When CuAsF₄ in Cmmm, No. 65 (under 12 GPa pressure) is calculated with PBEsol, the density of states within about 0.2 eV of the Fermi level is 0.474 states/eV per atom, the spin polarisation near the Fermi level is -66.43 % and the largest spin moment on one atom is 0.205 μB.

When Cr₂TaNbO₈ in Imm2, No. 44 is calculated with PBE (remark: doubtful: it includes the strain energy of another functional's geometry), the formation energy is -2.48 eV per atom.

We ran PET-OMat-S (machine-learned potential) on HfNbN₂ in P4/mmm, No. 123 and found that its formation energy is -1.37 eV per atom.

We ran PBE on ordered AlAs₀.₅P₀.₅ in P3m1, No. 156 (biaxial ε∥ = +1.5%, (101̄0) plane) and found that its lattice constant c is 6.610 Å, its density is 2.935 g/cm³, its mean distance to the nearest neighbour is 2.426 Å, its shortest distance from As to its first shell of neighbours is 2.457 Å, its longest distance from As to its first shell of neighbours is 2.513 Å and its strain normal to the (10-10) plane is -0.907 %.